Calculated properties

ωB97M-V/SMD//B3LYP-D4 predicts that the aqueous cleavage of the Si-H bond of Si(OSiH3)(SiH3)2-H (a cluster model of silicon's native oxide) by acid hydrolysis with H3O⁺ (3 additional explicit water molecules, 1 M etchant, direct pathway without adduct formation) (remark: this method missed its lab check; a structure keeps a stray imaginary mode; probably too high, as the hydronium must stay beside the bond) has a free energy of activation ΔG_act (25 °C, max. rise from reactants or any prior minimum) of 128.5 kJ/mol, a log10 of the pseudo-first-order Eyring rate constant per bond in s⁻¹ at 25 °C and 1 mol/L etchant of -9.7 and an Eyring log(k_2/M⁻¹ s⁻¹) per bond at 25 °C and infinite dilution of -9.7.
r2SCAN on HSE06 geometries predicts that the tungsten-oxygen pair (W_Hf–O_i) in m-hafnium dioxide (charge -1, spin 1/2, about C1 symmetry, nucleus: O with 1 W at 1.99 Å and 2 Hf at 2.07 to 2.14 Å, 1.99 Å from the atom with the most spin) (remark: in a test radical the isotropic part was over 25% off the all-electron value) has a ¹⁷O Fermi contact term of -3.65 MHz and a ¹⁷O dipolar hyperfine coupling T (A∥ = a_iso + 2T) of -6.84 MHz.
PBEsol with spin-orbit coupling gives a CuInP2S6-type monolayer of CuGaP2Se6 in its polar form (the polar form is taken with its dipole pointing up, doped by two symmetric gates, carriers at 300 K, atoms held fixed) (remark: not checked against measurements; rough if the carriers fill a light pocket) an E_F − E_V at p = 10×10¹³ cm⁻² of -174 meV, an E_F − E_V at p = 3×10¹³ cm⁻² of -96 meV, an E_F − E_V at p = 1×10¹³ cm⁻² of -47 meV, a Fermi energy measured from the conduction band edge at a sheet electron density of 1×10¹³ cm⁻² of 147 meV and a Fermi energy measured from the conduction band edge at a sheet electron density of 3×10¹³ cm⁻² of 345 meV.
r2SCAN meta-GGA gives an O atom (bonded to 4 Zn; 2.73 Å from the defect) at interstitial H (charge +1; as a hydroxyl; nearest metals Zn at 2.3 Å, Zn at 2.3 Å, Zn at 2.4 Å, Zn at 2.6 Å and Zn at 2.9 Å) in amorphous Ga-Zn oxide (Ga:Zn = 1:5) (remark: not checked against measurements; a learned potential made the glass; without the cell's charged background, about 0.2 eV higher per unit of positive charge; with the core hole its sign may differ) an O 1s binding energy shift in the initial-state approximation, relative to the O mean in the pristine film of 0.14 eV and an initial-state O 1s core-level binding energy shift relative to the same atom in the defect-free structure of 0.15 eV.
DFT (PBEsol) predicts that the band of the O-H stretch of hydrogen-bonded OH bonded to Si (one mode per cell) at the reacting site after the step O-SiMe3* + AlMe2(OiPr) → O-AlMe(OiPr)* + SiMe4 (earlier: SiMe3(NMe2) binds at O-H and loses NMe2 as HNMe2) on α-cristobalite SiO2(101) with a single-silanol density of 4.9 nm⁻² (simulation cell of 1.6 nm²) (remark: such values missed their lab check in r2SCAN+rVV10; the product may have lower forms) has a harmonic normal-mode frequency of 2570 cm⁻¹.
r2SCAN meta-GGA gives a Zn atom (bonded to 4 O; 2.74 Å from the defect) at an O vacancy (charge +2; the missing O was bonded to 2 In and 2 Zn; nearest metals Zn at 2.4 Å, In at 2.5 Å, Zn at 2.7 Å, In at 2.8 Å and Zn at 2.9 Å) in amorphous In-Zn oxide (In:Zn = 1:1) (remark: such values missed their lab check; a learned potential made the glass) a ⁶⁷Zn NMR quadrupolar coupling parameter C_Q of 28.3 MHz and a quadrupolar asymmetry parameter η_Q of 0.70.
G0W0@ωB97X-D3(BJ)//ωB97X-D3(BJ) predicts that gaseous HfCl(NMe2)3 (name: chlorotris(dimethylamido)hafnium) (remark: not checked against measurements) has an IE of occupied level 1, numbered from the top with degenerate levels merged of 8.5 eV, an IE of occupied level 2, numbered from the top with degenerate levels merged of 10.9 eV, an IE of occupied level 3, numbered from the top with degenerate levels merged of 11.2 eV, an IE of occupied level 4, numbered from the top with degenerate levels merged of 11.5 eV, an IE of occupied level 5, numbered from the top with degenerate levels merged of 12.0 eV and an IE of occupied level 6, numbered from the top with degenerate levels merged of 13.2 eV.
BEEF-vdW on rescaled rev-vdW-DF2 geometries gives a single Ir-for-Si substitution 5.0 Å under the mixed Si–Ti termination of TiSi(210) (axes b < c < a) (remark: the same calculation in rev-vdW-DF2 missed its lab check on pure metals) a substitutional energy of Ir at the Si site (μ_Ir and μ_Si from the pure solids) of 0.85 eV.
PBEsol on HSE06 geometries gives Be on Si's site next to interstitial H in 4H-SiC [P63mc] (4H polytype, charge 0, spin 1/2, on the quasi-cubic site of Si, about C1 symmetry, nucleus: Si with 4 C at 1.87 to 1.90 Å, 1.87 Å from the atom with the most spin) a Voronoi atomic spin population ρ of 0.006 electrons.
HSE06 + one-dimensional multiphonon theory gives Sn on Ga's site next to a vacancy of Ga in InGaZnO4 [P2/m] (with its cations ordered, net spin 2 μB at charge 0 and 1 μB at charge -1) (remark: one charge is never the lowest (negative U); the spin is unsure; the carrier changes its orbital on the way; from an extrapolated curve; other routes probably dominate; such values missed their lab check badly, and real capture can be far faster) a σ_p (direct multiphonon, 300 K, q = -1) of 6e-15 cm², a σ_p (direct multiphonon, 150 K, q = -1) of 7.2e-15 cm², a σ_p (direct multiphonon, 450 K, q = -1) of 5.7e-15 cm², a hole capture coefficient C_p at 300 K by direct multiphonon capture, initial charge state -1 of 4.9e-08 cm³/s and an apparent activation energy E_σ for hole capture at charge -1, from the cross-section near 300 K of 0.00 eV.
r2SCAN+rVV10 predicts that the reaction Zr-O + H2 → Zr-H + H-O of one molecule with one Zr-O bond in glassy Zr2Al2O7 (one representative scissile bond (2.21 Å), attacked Zr centre bound to 7 O, leaving-group O bound to 2 Al and 1 Zr at 97° and 139° to the scissile bond) (remark: barely checked against measurements; a learned potential made the glass; probably about 0.2 eV too low, to judge by coupled cluster on molecules; the search is unsure in glasses with a metal; the attacked bond doesn't fully break; a higher saddle may lie on the way) has an E_TS (vs. free gas + empty glass) of 2.42 eV.
DD-PBE0 on HSE06 geometries gives the silver-magnesium pair (Ag_Zn–Mg_Zn) in zinc(II) oxide (charge +1, spin 1, about C1 symmetry, nucleus: Zn with 4 O at 1.95 to 2.01 Å, 3.41 Å from the atom with the most spin) (remark: the isotropic part lacks core polarization) an isotropic hyperfine coupling constant of ⁶⁷Zn of -5.94 MHz and an axial hyperfine parameter b(⁶⁷Zn) (where A∥ = a + 2b) of -0.65 MHz.
r2SCAN with semicore states gives an O atom (bonded to 4 In at 2.11 to 2.39 Å) in amorphous In-Ga-Zn oxide (In:Ga:Zn = 10:1:1) (defect-free, quenched sample 5) (remark: such values missed their lab check; a learned potential made the glass) a ¹⁷O C_Q of 4.13 MHz.
harmonic transition-state theory on RPBE//rev-vdW-DF2 predicts that the reaction Rh(CH2CHCHCH2)(Cp)* → Rh(cyclo[CCHCHCHCH])(CH2CHCHCH2)* + H* on Rh(100) (remark: an adsorbate's ring lies on the surface, and has nearly left its metal; it probably has a faster way to split) has a log10(k_1/s⁻¹), forward step, T = 200 °C of 8.1, a log10(k_1/s⁻¹), forward step, T = 300 °C of 8.9, a log10(k_1/s⁻¹), forward step, T = 400 °C of 9.5 and a log10 of the reverse rate coefficient in s⁻¹ per surface site at 300 °C, for unit coverages of the reacting species of 0.8.
RPBE//r2SCAN+rVV10 gives the ligand transfer O* + NbCl5 → O-NbCl4* + Cl*, which hands Cl to a top Sn atom (originally bonded to 5 O) on (110)-oriented rutile SnO2 with a bare surface (cell area 1.29 nm²) (remark: not checked against measurements; sensitive to the slab's thickness) a reaction energy relative to the separated reactants of -1.07 eV.
r2SCAN ΔSCF gives an In atom (neighbours O at 2.11, 2.12, 2.14 and 2.36 Å; H at 1.78 Å; nearest metal Ga at 3.04 Å; 1.78 Å from the defect) at interstitial H (charge -1; as H on metal; nearest metals In at 1.8 Å, In at 2.0 Å, Ga at 2.4 Å, Ga at 3.3 Å and Ga at 3.6 Å) in amorphous indium-gallium oxide (2:1 In:Ga) (remark: not checked against measurements; a learned potential made the glass; usually not the lowest form at this charge; without the cell's charged background, about 0.2 eV higher per unit of positive charge) an In 3d core-level binding energy shift relative to the In average in the defect-free film of -0.03 eV.
HISS gives defect complex of an oxygen vacancy and an added hydrogen atom near the a-ZrO2/a-Al2O3 heterointerface (a-Al2O3 side of interface 1, d = 0.9 Å) (remark: one site in one model; includes a wider rearrangement of the stack; a nearby site is lower; a lower state of another sort isn't counted; not checked against measurements) an E_b(H) at constant q = +1 (vs. free H atom, E_b > 0 means bound) of 3.74 eV.
r2SCAN+rVV10 predicts that O-deficient orthorhombic Pca2_1 Hf0.5Zr0.5O2 with uncompensated vacancies on 1.56% of the O sites ((001) film, 0% biaxial strain, Hf16Zr16O63 SQS cell, homogeneous polarization switching via the tetragonal phase) (remark: not checked against measurements) has a polarization switching barrier of 63.3 meV per formula unit, an E_reversed − E_initial (dopants fixed in place) of -0.2 meV per formula unit and a half the switched polarization along c of 54.8 μC cm⁻².
rev-vdW-DF2 predicts that the CH3N(CH)CH adsorbate on the Al/Ru-terminated RuAl(110) facet has a shortest C-Ru distance (adsorbate C, surface Ru) of 1.93 Å, a longest C-H bond length in the adsorbate of 1.11 Å and a longest C-N bond length in the adsorbate of 1.48 Å.
DFT-LDA gives strontium and zirconium co-doped AlN, hexagonal BN-like polymorph with planarity enforced, 4.17% and 4.17% of cation sites respectively (no applied stress, one SQS realization with cell contents Al44Sr2Zr2N48) (remark: not checked against measurements) an a lattice parameter of 3.333 Å and a lattice constant c of 4.202 Å.
r2SCAN+rVV10//rev-vdW-DF2 predicts that SiHI2 adsorbed on Si-terminated IrSi(011) (axes b < a < c) precovered with 4.4 PF3 per nm² (A = 1.57 nm²) (remark: the same calculation in rev-vdW-DF2 missed its lab check on clean surfaces; an adsorbed state may be short-lived) has a formation energy E_f with respect to gaseous HI, SiH4 and H2 of -1.64 eV and a ΔΔE_ads vs. clean surface (positive = weaker binding) of 2.15 eV.
r2SCAN+rVV10 predicts that a Pca2_1 Hf0.5Zr0.5O2 (111) slab in vacuum (6 cation layers) (polar axis c, Hf and Zr in alternate planes, with 1 × (OH⁻ added on the positive face and H⁺ added on the negative face), doped with 1 Si for Hf per 45 Å² cell, dopants in the outermost cation layer at the polarization's positive face) (remark: this method missed its lab check) has an E_seg (vs. middle of the slab, negative = favorable) of -1.432 eV per Si.
r2SCAN+rVV10 gives a single Na adatom on clean TaC(100) a nearest-neighbor C distance at the lowest-energy site of 2.46 Å, a vertical adatom height in the most favourable adsorption site, referenced to the clean surface's outermost atom of 2.49 Å, a Bader charge at the preferred adsorption site of 0.75 e and an unsigned Hirshfeld spin moment of the adatom in its ground-state adsorption site of 0.00 μ_B.
LAK + Landauer transport gives Sc at the Σ5 (310)[001] symmetric tilt grain boundary in bcc Mo (substituting for Mo, 6.37 solute atoms per nm²) (remark: the same calculation in r2SCAN missed its lab check on pure metals' clean boundaries; may not be converged) a ΔRA relative to the clean boundary of 1.05 fΩ m², a specific resistance (resistance × area) of 1.75 fΩ m², a mean probability of electron backscattering at the interface of 67.5 % and a conductance per area from the Landauer formula of 0.3850 ×10¹⁵ S/m².